Computed values

1. 2H-MoTe2 (P63/mmc) with P on 6.25% of the Te sites (1.6×10²¹ cm⁻³), bulk layered crystal, periodic array of neutral dopants, at the undoped r2SCAN+rVV10 lattice, no spin-orbit coupling: HSE06 on r²SCAN+rVV10 geometries (remark: not checked against measurements; its carriers are neither clearly free nor bound) energy shift on doping of the lowest component of the split conduction band minimum 0.049 eV, CB-edge spectral weight in the lowest split level 57 %, doping-induced energy shift of the second level from the bottom of the split CB edge manifold 0.170 eV, Bloch spectral weight of the next-to-lowest level of the split CB edge 31 %
2. SiGe (F-43m) with Bi on 6.25% of the Ge sites (1.5×10²¹ cm⁻³), ordered alloy, periodic array of neutral dopants, at the undoped r2SCAN lattice, no spin-orbit coupling: LAK on r²SCAN geometries (remark: not checked against measurements) energy shift on doping of the lowest component of the split conduction band minimum -0.167 eV, CB-edge spectral weight in the lowest split level 84 %, doping-induced energy shift of the second level from the bottom of the split CB edge manifold 0.346 eV, Bloch spectral weight of the next-to-lowest level of the split CB edge 13 %
3. 4H-SiC (P63mc) with Bi on 2.78% of the C sites (1.3×10²¹ cm⁻³), periodic array of neutral dopants, site beside 4 Si (hexagonal), at the undoped r2SCAN lattice, site symmetry 3m, no spin-orbit coupling: r2SCAN (remark: not checked against measurements; another form is close in energy, and other methods may prefer it) shift ΔE of the lowest CBM-derived majority-spin level upon doping -0.372 eV, spectral weight of the lowest majority-spin level of the split conduction band minimum 54 %, majority-spin energy shift due to doping of the second-lowest-lying level of the split conduction band bottom -0.014 eV, spectral weight of the second-lowest level into which the conduction band edge splits (majority spin) 34 %
4. silicon-doped GaAs (F-43m) with a dopant concentration of 6.9×10²⁰ atoms/cm³ (3.12% of the gallium replaced), periodic dopants in the neutral charge state, lattice vectors of the r2SCAN-relaxed undoped host, spin-orbit effects omitted: TASK on r²SCAN geometries (remark: not checked against measurements) energy shift on doping of the lowest component of the split conduction band minimum -0.123 eV, CB-edge spectral weight in the lowest split level 88 %, doping-induced energy shift of the second level from the bottom of the split CB edge manifold 0.198 eV, Bloch spectral weight of the next-to-lowest level of the split CB edge 11 %
5. sulfur-doped GaAs (F-43m) with a dopant concentration of 6.9×10²⁰ atoms/cm³ (3.12% of the arsenic replaced), periodic dopants in the neutral charge state, lattice vectors of the r2SCAN-relaxed undoped host, spin-orbit effects omitted: TASK on r²SCAN geometries (remark: not checked against measurements) energy shift on doping of the lowest component of the split conduction band minimum -0.179 eV, CB-edge spectral weight in the lowest split level 82 %, doping-induced energy shift of the second level from the bottom of the split CB edge manifold 0.181 eV, Bloch spectral weight of the next-to-lowest level of the split CB edge 16 %
6. nitrogen-doped SiGe (F-43m) with a dopant concentration of 7.3×10²⁰ atoms/cm³ (3.12% of the silicon replaced), long-range-ordered alloy, regularly spaced neutral dopants, constrained to the pristine r2SCAN cell, no SO coupling: LAK on r²SCAN geometries (remark: not checked against measurements) energy shift on doping of the lowest component of the split conduction band minimum -0.514 eV, CB-edge spectral weight in the lowest split level 9 %, doping-induced energy shift of the second level from the bottom of the split CB edge manifold 0.023 eV, Bloch spectral weight of the next-to-lowest level of the split CB edge 62 %, change in energy on doping of the third-lowest component of the split conduction band edge 0.149 eV, spectral weight of the third-lowest level into which the conduction band edge splits 27 %
7. sulfur-doped GaAs (F-43m) with a dopant concentration of 8.1×10²⁰ atoms/cm³ (3.7% of the arsenic replaced), periodic dopants in the neutral charge state, lattice vectors of the r2SCAN-relaxed undoped host, spin-orbit effects omitted: HSE06 on r²SCAN geometries (remark: not checked against measurements) energy shift on doping of the lowest component of the split conduction band minimum -0.304 eV, CB-edge spectral weight in the lowest split level 73 %, doping-induced energy shift of the second level from the bottom of the split CB edge manifold 0.270 eV, Bloch spectral weight of the next-to-lowest level of the split CB edge 26 %
8. SiGe (F-43m) with Bi on 0.926% of the Ge sites (2.2×10²⁰ cm⁻³), ordered alloy, periodic array of neutral dopants, at the undoped r2SCAN lattice, no spin-orbit coupling: TASK on r²SCAN geometries (remark: not checked against measurements) energy shift on doping of the lowest component of the split conduction band minimum -0.073 eV, CB-edge spectral weight in the lowest split level 45 %, doping-induced energy shift of the second level from the bottom of the split CB edge manifold -0.015 eV, Bloch spectral weight of the next-to-lowest level of the split CB edge 50 %
9. carbon-doped GaAs (F-43m) with a dopant concentration of 8.1×10²⁰ atoms/cm³ (3.7% of the gallium replaced), periodic dopants in the neutral charge state, lattice vectors of the r2SCAN-relaxed undoped host, spin-orbit effects omitted: LAK on r²SCAN geometries (remark: not checked against measurements; the conduction band edge is ill-defined) energy shift on doping of the lowest component of the split conduction band minimum -1.265 eV, CB-edge spectral weight in the lowest split level 20 %, doping-induced energy shift of the second level from the bottom of the split CB edge manifold 0.134 eV, Bloch spectral weight of the next-to-lowest level of the split CB edge 75 %
10. GaAs (F-43m) with N on 3.12% of the As sites (6.9×10²⁰ cm⁻³), periodic array of neutral dopants, at the undoped r2SCAN lattice, no spin-orbit coupling: HSE06 on r²SCAN geometries (remark: not checked against measurements) energy shift on doping of the lowest component of the split conduction band minimum -0.570 eV, CB-edge spectral weight in the lowest split level 58 %, doping-induced energy shift of the second level from the bottom of the split CB edge manifold 0.293 eV, Bloch spectral weight of the next-to-lowest level of the split CB edge 33 %
11. oxygen-doped InP (F-43m) with a dopant concentration of 6.1×10²⁰ atoms/cm³ (3.12% of the phosphorus replaced), periodic doping, neutral charge state, lattice vectors held at pristine r2SCAN+rVV10 values, SOC off: TASK on r²SCAN geometries (remark: not checked against measurements; its carriers are neither clearly free nor bound; the conduction band edge is ill-defined) dopant-induced shift of the lowest split conduction-band-edge level in the minority spin channel -0.738 eV, spectral weight of the lowest component of the split conduction band minimum in the minority-spin channel 47 %, change in energy with doping of the next-to-lowest level split from the bottom of the conduction band, for minority spin 0.309 eV, minority-spin spectral weight of the second-lowest CBM sublevel 44 %
12. carbon-doped GaAs (F-43m) with a dopant concentration of 6.9×10²⁰ atoms/cm³ (3.12% of the arsenic replaced), periodic dopants in the neutral charge state, lattice vectors of the r2SCAN-relaxed undoped host, spin-orbit effects omitted: HSE06 on r²SCAN geometries (remark: not checked against measurements) energy shift on doping of the lowest component of the split conduction band minimum -0.131 eV, CB-edge spectral weight in the lowest split level 87 %, doping-induced energy shift of the second level from the bottom of the split CB edge manifold 0.370 eV, Bloch spectral weight of the next-to-lowest level of the split CB edge 10 %
13. 4H-SiC (P63mc) with As on 2.08% of the C sites (1.0×10²¹ cm⁻³), periodic array of neutral dopants, site beside 4 Si (hexagonal), at the undoped r2SCAN lattice, site symmetry 3m, no spin-orbit coupling: TASK on r²SCAN geometries (remark: not checked against measurements; another form is close in energy, and other methods may prefer it) energy shift on doping of the lowest component of the split conduction band minimum -0.388 eV, CB-edge spectral weight in the lowest split level 27 %, doping-induced energy shift of the second level from the bottom of the split CB edge manifold -0.006 eV, Bloch spectral weight of the next-to-lowest level of the split CB edge 71 %
14. 3C-SiC (F-43m) with Te on 6.25% of the C sites (3.0×10²¹ cm⁻³), periodic array of neutral dopants, at the undoped r2SCAN lattice, no spin-orbit coupling: HSE06 on r²SCAN geometries (remark: not checked against measurements) energy shift on doping of the lowest component of the split conduction band minimum -1.720 eV, CB-edge spectral weight in the lowest split level 31 %, doping-induced energy shift of the second level from the bottom of the split CB edge manifold 0.064 eV, Bloch spectral weight of the next-to-lowest level of the split CB edge 66 %
15. SnO2 (P42/mnm) with Bi on 6.25% of the Sn sites (1.7×10²¹ cm⁻³), periodic array of neutral dopants, at the undoped r2SCAN lattice, no spin-orbit coupling: LAK on r²SCAN geometries (remark: not checked against measurements; its carriers are neither clearly free nor bound; the conduction band edge is ill-defined) shift ΔE of the lowest CBM-derived majority-spin level upon doping -1.249 eV, spectral weight of the lowest majority-spin level of the split conduction band minimum 51 %, majority-spin energy shift due to doping of the second-lowest-lying level of the split conduction band bottom 0.869 eV, spectral weight of the second-lowest level into which the conduction band edge splits (majority spin) 47 %
16. InP (space group F-43m) doped with C to 1.2×10²¹ cm⁻³ (6.25% substitution of In), periodic array of neutral dopants, at the undoped r2SCAN+rVV10 lattice, site symmetry 3m, no spin-orbit coupling: TASK on r²SCAN geometries (remark: not checked against measurements; another form is close in energy, and other methods may prefer it; the conduction band edge is ill-defined) dopant-induced shift of the lowest split conduction-band-edge level in the minority spin channel -0.623 eV, spectral weight of the lowest component of the split conduction band minimum in the minority-spin channel 32 %, change in energy with doping of the next-to-lowest level split from the bottom of the conduction band, for minority spin -0.328 eV, minority-spin spectral weight of the second-lowest CBM sublevel 34 %, shift on doping of the third-lowest level into which the conduction band edge splits (minority spin) 1.054 eV, spectral weight of the third-lowest level into which the conduction band edge splits (minority spin) 23 %